Computed values

- SiH3SiH2 on Si-terminated tetragonal MoSi2(112) in the presence of preadsorbed chlorine (4.8 × 10¹⁴ atoms/cm²), 1.24 nm² cell: rev-vdW-DF2 (remark: the surface itself rearranges; the layer rearranges into a higher form than its reference, and a lower one may exist) shortest Si-Si bond length at the adsorbate/surface interface 2.37 Å, longest Si–H bond in the adsorbed species 1.50 Å, silicon–silicon bond length in the adsorbate 2.35 Å